crystal  symmetry  case  theory  remark  enthalpy of formation [eV per atom]  expt.
NbNiGe  P4/nmm  -  PBEsol  -  -0.52  -
K2MgCl2I2  I4/mmm  -  PBEsol  -  -1.76  -
Ni₇Pt₂Fe₂  C2/m  -  r2SCAN  doubtful: it includes the strain energy of another functional's geometry  -0.09  -
RuSn₂ZrBa₄O₁₂  R-3m  -  PBEsol  -  -2.47  -
In₂Au₆Pd  C2/m  -  PBEsol  -  -0.20  -
Hg₄PbS₅  I-4m2  -  HSE06  -  -0.22  -
Hg₃Cd₄S₆Se  R3m  -  r2SCAN  -  -0.53  -
Ti5Mo6Cu  Immm  -  HSE06  -  0.16  -
IrSi  Pmmn  -  PBEsol  -  -0.62  IrSi (Pnma): formation enthalpy = -128 kJ/mol (298 K)
CuNiY  Pmma  -  SCAN+rVV10  doubtful: it includes the strain energy of another functional's geometry  -0.33  -
Cd₂SSe  I4₁/amd  -  PBEsol  -  -0.49  -
PdCo₂Fe₂Ni₂  Pm  Pm order with 42% unlike pairs  PBEsol  -  0.07  -
ScInSe₂  C2/m  -  r2SCAN  -  -1.34  -
Sb₂S₃  P2₁/m  -  rev-vdW-DF2  -  -0.34  Sb2S3 (amorphous, orange): formation enthalpy = -36 kcal/mol (298 K)
Al5Sb3Se3  Pmm2  -  PBEsol  -  -0.38  -
GaNi₅Si  P4/mmm  -  SevenNet-l3i5 (machine-learned potential)  -  -0.36  -
Pt₂ZrSe₄Te₂  Cm  -  MACE-MPA-0 (machine-learned potential)  doubtful: it includes the strain energy of another functional's geometry  -0.60  -
MoTi₂Ge₂Si₄  C222  -  PET-OMat-S (machine-learned potential)  -  -0.44  -
In6AlSb7  R3m  -  PBEsol+D3  -  -0.07  -
ZnLiRbTe₂  I-4m2  -  PBEsol  -  -0.84  -
Sb₃AsN₁₂  R3m  -  rev-vdW-DF2  -  1.11  -
Cs4MgCdPb2  C2/m  -  PET-MAD-S 1.6+D3(BJ) (machine-learned potential)  -  -0.24  -
InAlCuAgS₄  I-4  -  PBEsol  -  -0.63  -
FeCuNaTeSe  P3m1  -  SOGGA  doubtful: it includes the strain energy of another functional's geometry  -0.24  -